DFT results

Formula	Space group	Case	Method	Result
Zn4Te2SSe	Amm2	-	GGA-PBEsol	lattice constant a 4.098 Å; lattice constant b 8.199 Å; lattice constant c 11.53 Å; density 5.383 g/cm³; mean distance to the nearest neighbour 2.445 Å; shortest distance from Te to its first shell of neighbours 2.578 Å
GaTe	-	sheet	GGA-PBE	lattice constant a 4.128 Å; mean distance to the nearest neighbour 2.589 Å; height between the outermost atoms 5.025 Å; shortest distance from Ga to its first shell of neighbours 2.475 Å; longest distance from Ga to its first shell of neighbours 2.703 Å